a-Ga-Zn-O (cation ratio Ga:Zn = 2:1), O atom (of a hydroxyl; neighbours Ga at 1.93 Å (which has 5 O), Ga at 2.09 Å (4 O); H at 0.973 Å; 0.97 Å from the defect) at interstitial H (charge -1; as a hydroxyl; nearest metals Ga at 2.4 Å, Ga at 2.5 Å, Ga at 2.6 Å, Ga at 2.8 Å and Zn at 3.0 Å)
functional: DFT (r2SCAN)
remark: not checked against measurements; a learned potential made the glass; metals trap two of the electrons; includes a lasting rearrangement of the glass; without the cell's charged background, about 0.2 eV higher per unit of positive charge; with the core hole its sign may differ
initial-state chemical shift of the O 1s binding energy from its mean in the defect-free film: -0.09 eV
change in the atom's initial-state O 1s binding energy on introducing the defect: 0.76 eV